Simulation summary

According to PBEsol, Nb2RhAl3 (P6_3/mmc, #194) has an elastic constant C44 of 104.0 GPa, a Poisson's ratio (Hill) of 0.259, a longitudinal wave speed cL in a polycrystal of 6.772 km/s, a polycrystalline shear wave velocity of 3.865 km/s and a θD from elastic constants of 516.1 K.
At the HSE06 level, arsenic on the molybdenum site (6-fold site) in Mo3B2 (P4/mbm, #127) (1 out of 18) shows a D(E) averaged from about 0.4 eV below to about 0.4 eV above EF of 0.387 states/eV per atom.